Simulation summary

When a neutral As vacancy (next to 2 Al and 2 In) in In3AlAs2Sb2 (Pmm2) (32-atom cell) is calculated with HSE06, the calculated highest occupied to lowest unoccupied eigenvalue gap is 0.000 eV.
When a substitutional Re impurity at the Sn site in tetragonal distrontium stannate (Sr2SnO4) (P42/ncm, No. 138) (substitution level 1/4) is calculated with HSE06, the calculated highest occupied to lowest unoccupied eigenvalue gap is 2.307 eV, the total magnetization of the cell is 3 μ_B and the maximum local spin moment is 1.725 μ_B.
When a neutral P vacancy defect (site 3 of 4) in rhombohedral ordered Ga0.375Al0.625P0.5As0.5 (R3m, No. 160) (supercell size: 48 atoms) is calculated with PBEsol, the calculated highest occupied to lowest unoccupied eigenvalue gap is 0.000 eV.
We ran PBEsol on a neutral N vacancy in In4NP3 (Pmm2) (32-atom cell) and found that its calculated highest occupied to lowest unoccupied eigenvalue gap is 0.000 eV.
We ran GW (G₀W₀@r2SCAN) on As substituting for O (site 2 of 3) in ZnSO4 (Pnma) (6.25% As) and found that its calculated highest occupied to lowest unoccupied eigenvalue gap is 3.006 eV.
When a substitutional Ga impurity at the Sn site in cubic ordered Mg2Si0.25Sn0.75 (Pm-3m, No. 221) (substitution level 1/6) is calculated with HSE06, the calculated highest occupied to lowest unoccupied eigenvalue gap is 0.000 eV.
When a substitutional Sb impurity at the Se site (site 1 of 2) in orthorhombic Cu3PS2Se2 (Pmn21, No. 31) (substitution level 1/8) is calculated with LDA, the calculated highest occupied to lowest unoccupied eigenvalue gap is 0.000 eV.
We ran optB86b-vdW on Cu3PSe4 (Pmn21) and found that its calculated highest occupied to lowest unoccupied eigenvalue gap is 0.061 eV.
When a substitutional Sb impurity at the Te site (site 1 of 3) in monoclinic ordered W0.5Mo0.5S0.5Te1.5 (Cm, No. 8) (substitution level 1/12) is calculated with HSE06, the calculated highest occupied to lowest unoccupied eigenvalue gap is 0.000 eV.
We ran HSE06 on a neutral Mg vacancy defect (site 1 of 2) in triclinic MgSnSb (P1, No. 1) (supercell size: 24 atoms) and found that its calculated highest occupied to lowest unoccupied eigenvalue gap is 0.000 eV.
We ran r2SCAN+rVV10 on a substitutional La impurity at the Ba site (6-fold site) in trigonal Ba5Co5O14 (P-3m1, No. 164) (substitution level 1/5) and found that its calculated highest occupied to lowest unoccupied eigenvalue gap is 0.000 eV.
We ran r2SCAN+D3(BJ)-ATM on a substitutional Sn impurity at the As site (site 4 of 8) in monoclinic ordered In0.625Ga0.375As (Pm, No. 6) (substitution level 1/16) (remark: doubtful: the moment doesn't fit the electron count, so bands are partly filled on this k-mesh) and found that its calculated highest occupied to lowest unoccupied eigenvalue gap is 0.000 eV.